[r²SCAN with semicore states] amorphous InGaZnO4 cooled from the melt at 3 K/ps, O atom (bonded to 2 In, 1 Ga and 1 Zn at 1.95 to 2.29 Å), sample 7, generated by quenching, no defect introduced (remark: such values missed their lab check; a learned potential made the glass): oxygen-17 quadrupolar coupling C_Q = -1.86 MHz